Q: What does BEEF-vdW on rescaled rev-vdW-DF2 geometries give for C diffusion from below toward the Si-terminated (111) facet of C54 TiSi2 (axes a < b < c, 1.5 C atoms/nm², from its most stable site up to 2.15 Å deep to that on the surface) (remark: not checked against measurements; the clean surface is partly reconstructed; a host atom moved far off its site)?
A: The overall barrier (without zero-point energy) is 0.61 eV.

Task: estimate the RPBE//r2SCAN+rVV10 result for the etch step *RuO + *F → RuOF(g) (the Ru is an adatom, and takes F from the terrace) on Ru(0001) with a terrace F coverage of 8.9 nm⁻² (surface unit cell of 1.01 nm²) (remark: not checked against measurements; a structure isn't fully relaxed; its electronic state is in doubt; the open-shell product is less sure).
Answer: overall barrier (largest rise from any state to a later one, desorption included) 3.20 eV

Task: estimate the rev-vdW-DF2//r2SCAN+rVV10 result for the etch step *Zr + *OH + HCl(g) → *Zr-Cl + H2O(g) (HCl turning OH into H2O) on hydroxylated monoclinic ZrO2(-111), with 4.5 bridging OH per nm² (1.33 nm² cell) (remark: not checked against measurements; no saddle was found).
Answer: overall barrier (largest rise from any state to a later one, desorption included) 1.12 eV

Task: estimate the BEEF-vdW on rescaled rev-vdW-DF2 geometries result for inward diffusion of H at the Al-terminated Al3Ti(110) surface (1.4 H atoms/nm², from its most stable site up to 2.15 Å deep to that 2.15 to 4.3 Å deep) (remark: not checked against measurements).
Answer: overall barrier (without zero-point energy) 0.18 eV

Task: estimate the RPBE//r2SCAN+rVV10 result for the reaction Y-O-H* + Hf(NMe2)4 → Y-O-Hf(NMe2)3* + HNMe2 (next cycle's ligand exchange; following O-H* + YCp3 → O-Y(C5H5)2* + CpH and then O-Y(C5H5)2* + H2O → O-Y(C5H5)(OH)* + CpH and then O-Y(C5H5)(OH)* + H2O → O-Y(OH)2* + CpH; the grafted Y is bonded to three O and one OH of the surface) on α-cristobalite SiO2(101) with 4.9 single silanols per nm² (1.63 nm² cell) (remark: r2SCAN+rVV10 missed its lab check on barriers; a barrierless path may exist; a lower path may exist; a surface group had already gained or lost an atom, unlike in the equation; includes a rearrangement after desorption; the reference surface relaxed to a lower form; the starting fragment isn't quite the equation's).
Answer: overall barrier (largest rise from any state to a later one, desorption included) 0.32 eV

Task: estimate the RPBE on rescaled rev-vdW-DF2 geometries result for diffusion of subsurface O toward the Al/Ni-terminated NiAl(110) surface (10.0 oxygen adatoms per square nanometer (7 per cell), all left on the surface but the most weakly bound, which reaches its best buried site no deeper than 2.15 Å from its best site 2.15 to 4.3 Å down) (remark: not checked against measurements).
Answer: overall barrier (without zero-point energy) 0.54 eV

Task: estimate the rev-vdW-DF2//r2SCAN+rVV10 result for the reaction O-AlMe2* + O → O-AlMe(CH2)* + OH (hydrogen abstraction by a radical; following O-H* + AlMe3 → O-AlMe2* + CH4; the grafted Al is bonded to one O and one OH of the surface) on hydroxylated α-Al2O3 substrate, (0001) face, bridging OH site density 15.3 nm⁻² (surface cell area 1.37 nm²) (remark: not checked against measurements; its electronic state is in doubt; no saddle was found).
Answer: overall barrier (largest rise from any state to a later one, desorption included) 0.60 eV

Q: What does BEEF-vdW on rescaled rev-vdW-DF2 geometries give for N out-diffusion at the W(110) surface (5.3 nitrogen adatoms per square nanometer (3 per cell), all left on the surface but the most weakly bound, which reaches its best buried site no deeper than 2.15 Å from its best site 2.15 to 4.3 Å down) (remark: not checked against measurements)?
A: The overall barrier (without zero-point energy) is 1.17 eV.

Q: What does rev-vdW-DF2 give for N out-diffusion at the Mo(111) surface (1.9 at./nm² of N, subsurface-to-surface migration between the most stable sites, starting depth up to 2.15 Å)?
A: The overall barrier (without zero-point energy) is 1.36 eV, the zero-point correction to the barrier is -0.02 eV and the rate prefactor (300 °C) is 6.7e+12 s⁻¹.

Q: What does rev-vdW-DF2 give for inward diffusion of O at the Rh(100) surface (the most weakly bound atom of an adsorbed layer of 10.4 O atoms/nm² (6 per cell), with the others left on the surface, from its most stable site up to 2.15 Å deep to that 2.15 to 4.3 Å deep) (remark: not checked against measurements; the layer reconstructs the surface, and other reconstructions may be lower)?
A: The overall barrier (without zero-point energy) is 2.48 eV, the zero-point correction to the barrier is -0.03 eV and the rate prefactor (300 °C) is 8e+12 s⁻¹.

Task: estimate the HSE06-D3(BJ)//r2SCAN+rVV10 with a ωB97M-V cluster correction result for the reaction SiH3(g) + H* → SiH4(g) (abstraction by a radical) at a surface Ge atom on H-covered Ge(110) (1.36 nm² cell) (remark: r2SCAN+rVV10 missed its lab check on barriers; no saddle was found; the barrier from the intact adsorbed state is unknown).
Answer: overall barrier (largest rise from any state to a later one, desorption included) 0.19 eV

Task: estimate the BEEF-vdW on rescaled rev-vdW-DF2 geometries result for H diffusion into the Pd(111) surface (1.7 H atoms per nm², from the lowest-energy adsorption site to the lowest-energy subsurface site at depth ≤ 2.15 Å).
Answer: overall barrier (without zero-point energy) 0.33 eV

Q: What does BEEF-vdW on rescaled rev-vdW-DF2 geometries give for outward diffusion of B at the Pt(111) surface (2.1 B atoms/nm², from its most stable site up to 2.15 Å deep to that on the surface) (remark: not checked against measurements)?
A: The overall barrier (without zero-point energy) is 0.62 eV.

Task: estimate the RPBE//r2SCAN+rVV10 result for the reaction N-SiH2I* + NH2 → N-SiH2(NH2)* + I (ligand's substitution by a radical; following N-H* + SiH2I2 → N-SiH2I* + HI; the grafted Si is bonded to one NH of the surface) on β-Si3N4(0001) with NH2 at 6.0 × 10¹⁴ cm⁻² and NH at 6.0 × 10¹⁴ cm⁻² (1.50 nm² surface cell) (remark: not checked against measurements; no saddle was found).
Answer: overall barrier (largest rise from any state to a later one, desorption included) 0.17 eV

Task: estimate the RPBE//r2SCAN+rVV10 result for the reaction S-H* + Hf(NMe2)4 → S-Hf(NMe2)3* + HNMe2 (first ligand exchange) on zinc-blende ZnS(110), with one H2S for each top Zn, a third of them split into SH and H (surface cell area 1.22 nm²) (remark: r2SCAN+rVV10 missed its lab check on barriers; no saddle was found; the barrier from the intact adsorbed state is unknown; the reference surface relaxed to a lower form).
Answer: overall barrier (largest rise from any state to a later one, desorption included) 0.40 eV

Q: What does RPBE on rescaled rev-vdW-DF2 geometries give for inward hopping of C at the Si termination of tetragonal WSi2(112) (C areal density 1.2 nm⁻², from the energetically preferred site in the top 2.15 Å to that 2.15–4.3 Å below the surface) (remark: not checked against measurements; the saddle leads to a state with a displaced host atom)?
A: The overall barrier (without zero-point energy) is 1.64 eV.

Task: estimate the RPBE//r2SCAN+rVV10 result for the etch step (*Si)SiHCl2 + H(g) → *Si• + SiH2Cl2(g) (H• breaking the last Si-Si back bond) on Si(111) with a full layer of H, one on each top Si atom (surface unit cell of 1.15 nm²) (remark: r2SCAN+rVV10 missed its lab check on barriers; no saddle was found; semilocal DFT tends to lower or remove radicals' barriers).
Answer: overall barrier (largest rise from any state to a later one, desorption included) 0.00 eV

Q: What does BEEF-vdW on rescaled rev-vdW-DF2 geometries give for O out-diffusion at the Ir(111) surface (least strongly bound atom of the O adlayer (10.3 nm⁻², 6 per cell), from its lowest-energy site within 2.15 Å below the surface to its lowest-energy adsorption site, other adatoms remaining on the surface) (remark: not checked against measurements; the saddle leads to a state with a displaced host atom)?
A: The overall barrier (without zero-point energy) is 0.20 eV.

Q: What does BEEF-vdW on rescaled rev-vdW-DF2 geometries give for inward diffusion of O at the Nb(110) surface (1.6 O atoms/nm², from its most stable site on the surface to that up to 2.15 Å deep)?
A: The overall barrier (without zero-point energy) is 1.83 eV.

Task: estimate the BEEF-vdW on rescaled rev-vdW-DF2 geometries result for near-surface H diffusion into the Si-terminated NiSi2(111) slab (most weakly bound H adatom at a coverage of 9.8 atoms/nm² (5 per cell), the rest remaining adsorbed, from its most stable surface site to its most stable subsurface site within 2.58 Å of the surface) (remark: not checked against measurements).
Answer: overall barrier (without zero-point energy) 1.38 eV

Task: estimate the RPBE on rescaled rev-vdW-DF2 geometries result for H diffusion into the Al(111) surface (2.0 H atoms per nm², from the lowest-energy adsorption site to the lowest-energy subsurface site at depth ≤ 2.15 Å).
Answer: overall barrier (without zero-point energy) 0.58 eV

Q: What does r2SCAN+rVV10 give for the ligand transfer F* + SiHCl(CH3)2 → Cl* + SiHF(CH3)2, which hands Cl to a top Ga atom (originally bonded to 3 F and 2 O) on fluorinated β-Ga2O3(010), θ(F) = 11.6 nm⁻² (surface unit cell of 1.37 nm²) (remark: this method missed its lab check on barriers; includes a rearrangement after desorption; the surface is metastable, as it has a lower form)?
A: The overall barrier (largest rise from any state to a later one, desorption included) is 0.54 eV.

Q: What does r2SCAN+rVV10 on rescaled rev-vdW-DF2 geometries give for near-surface C diffusion into the Si-terminated NbSi2(10-12) slab (1.0 C atoms per nm², from the lowest-energy adsorption site to the lowest-energy subsurface site at depth ≤ 2.15 Å) (remark: not checked against measurements)?
A: The overall barrier (without zero-point energy) is 1.28 eV.

Task: estimate the RPBE on rescaled rev-vdW-DF2 geometries result for outward hopping of C at the Si termination of IrSi(011) (axes b < a < c, 1.3 C atoms/nm², from its most stable site up to 2.15 Å deep to that on the surface) (remark: not checked against measurements; a whole plane shifted sideways, so it may depend on the slab's size).
Answer: overall barrier (without zero-point energy) 0.83 eV